- Li2CdSiSe4 (space group I-42m): r2SCAN min. optical phonon freq. at Γ (imag. as negative) 57.63 cm⁻¹
- LaCu2Ge2 (space group I4/mmm): PBEsol+SOC density of electronic states g(E) within roughly 0.2 eV on either side of the Fermi level 0.282 states/eV per atom
- MgP4O8 (space group P-1): MACE-MPA-0 (machine-learned potential) cell volume per atom 14.7 Å³ per atom
- B2NP (space group P-4m2): AK13 calculated lowest direct bandgap 1.323 eV
- Co2AlSi2 (space group P-3m1): r2SCAN cell volume per atom 12.0 Å³ per atom
- LiHg2TlTe2Se2 (space group C2): MACE-MPA-0 (machine-learned potential) Hill shear modulus 10.38 GPa, isotropic Young's modulus in the Voigt–Reuss–Hill (VRH) scheme 27.67 GPa, Voigt-Reuss-Hill Poisson ratio ν_VRH 0.332, v_L (polycrystal) 2.517 km s⁻¹, S-wave velocity of the polycrystalline material 1.261 km s⁻¹, elastic Debye temperature θ_D 131.8 K
- ordered Cs0.5K0.5Br (space group R-3m): PBEsol maximum zone-centre phonon frequency ω_max of the modelled cell 116.0 cm⁻¹
- AuNCO (space group R-3), under 4 GPa: HSE06 calculated lowest direct bandgap 2.893 eV
- InAlGa2P4 (space group Amm2): r2SCAN min. optical phonon freq. at Γ (imag. as negative) 67.21 cm⁻¹
- Ti2V3Cr (space group R-3m): PBEsol cell volume per atom 14.0 Å³ per atom
- Ba2ZnIn (space group P4/mmm): r2SCAN length of lattice vector a 5.970 Å, c 4.136 Å, calculated density 5.125 g/cm³, mean nearest-neighbor separation 3.631 Å
- CsHSe3 (space group P2_1): r2SCAN (remark: without LO-TO splitting) maximum zone-center phonon frequency (no LO-TO splitting) 1654 cm⁻¹
- CsYIn2I4Br2 (space group P1), under uniaxial strain of +2% in the [001] direction, other dimensions fixed: PBEsol mean nearest-neighbor separation 3.048 Å, shortest In–neighbor distance in the first coordination shell 3.262 Å, first-shell In bond distance (max.) 3.466 Å
- chalcopyrite CuInS2 (space group I-42d), +3% biaxial strain in the (001) plane: HSE06 calculated energy band gap 1.11 eV; vs expt.: unstrained CuInS2 (tetragonal, I-42d): band gap = 1.5 eV (direct)
- Ba3SrPt2I2 (space group Pm): HSE06 formation energy per atom -1.26 eV atom⁻¹
- Ti2Sn (space group P6_3/mmc), -3% (0001) biaxial strain: r2SCAN out-of-plane strain normal to (0001) 1.150 %
- MoB (space group I4_1/amd), -0.8% (100) biaxial strain: r2SCAN calculated energy band gap 0.00 eV; vs expt.: unstrained MoB (α, I41/amd): band gap = 0 eV (metallic, no gap)
- NaLuPo2 (space group R-3m), uniaxial [11-20] strain of +0.8%: PBEsol min. optical phonon freq. at Γ (imag. as negative) 68.93 cm⁻¹
- tetragonal BaO2 (space group I4/mmm), +1.5% uniaxial strain along [001], other dimensions held: r2SCAN (remark: doubtful: two programs disagree under PBEsol) shortest Ba–neighbor distance in the first coordination shell 2.738 Å
- ScRhCuAu (space group Pmmm): r2SCAN density of electronic states g(E) within roughly 0.2 eV on either side of the Fermi level 0.134 states/eV per atom, direction-averaged ω_p 3.240 eV, direction-averaged ρλ 34.56 10⁻¹⁶ Ω m²
- Cu2AlS3 (space group Cm): PBEsol density of electronic states g(E) within roughly 0.4 eV on either side of the Fermi level 0.508 states/eV per atom
- KAgZnSeS (space group P-1), lattice parameters set to KAgCdSeS values: r2SCAN mean nearest-neighbor separation 2.585 Å, mean bond length between the Zn site and its 4 nearest neighbours 2.503 Å
- WHfVO6 (space group P2): HSE06 formation energy per atom -2.48 eV atom⁻¹
- AlSe (space group Fm-3m): r2SCAN cell volume per atom 20.2 Å³ per atom